DFT results

Si8CGe7 (space group #38), -2% [100] uniaxial strain by GFN1-xTB (tight binding) => volume per atom 21.0 Å3/atom
ordered Hf0.75Ti0.25B (space group #65) by AM05 => volume per atom 13.1 Å3/atom
GeHfO4 (space group #65) by GGA-PBE => εs 22.0
ScInBi2O6 (space group #146), under +2.25% shear between [0001] and [11-20] by GGA-PBE => reciprocal of the direction-averaged inverse hole effective mass 4.299 m₀, strain-induced change in total energy 0.860 meV per atom, tangential stress 0.848 GPa
ordered Cs0.5Rb0.5Br (space group #164) by r²SCAN => volume per atom 45.0 Å3/atom
YAu2Tl (space group Fm-3m), at 1 GPa by GGA-PBEsol => volume per atom 20.8 Å3/atom
Cd2ZnCl6, 2D form by WC (remark: without LO-TO splitting) => highest Γ-point phonon frequency 261 1/cm
Sr2BiTaO6 (space group #25), at 6 GPa by vdW-DF2 => calculated direct gap Eg,dir 2.279 eV
NaMgGa2Ge2 (space group #156) by GGA-PBEsol => density of states within about 0.2 eV of the Fermi energy 0.272 states/eV per atom
aluminium antimonate (space group #20), at 1.5 GPa by revPBE (remark: doubtful: it includes the strain energy of another functional's geometry) => relative enthalpy ΔH vs. the P3121 polymorph 16.82 meV per atom
high-temperature LaIr2Si2, +2% [001] uniaxial strain by r²SCAN (remark: doubtful) => density of states within about 0.2 eV of the Fermi energy 0.578 states/eV per atom
Ge5Si9 (space group #160) by MACE-MPA-0 (machine-learned potential) => E_form 0.02 eV per atom
ordered Co2Si0.75Ge0.25 (space group #6), -1% [010] uniaxial strain by GGA-PBEsol => unit-cell edge length a 4.856 Å, unit-cell edge length b 3.655 Å, c-axis length 7.047 Å, density 8.342 g/cm3, average distance from each atom to its closest neighbor 2.287 Å, minimum first-shell coordination distance d_min of Ge 2.307 Å
AlB3N4 (space group #38) by rVV10 => volume per atom 10.2 Å3/atom
barium zirconium trisulfide (space group #156) by GGA-PBEsol => reciprocal of the direction-averaged inverse hole effective mass 0.891 m₀
C15 MgZn2 (space group Fd-3m), started as Fd-3m by GGA-PBEsol => E_form -0.14 eV per atom [experiment: MgZn2 (ε): formation enthalpy = -32.7 kJ/mol]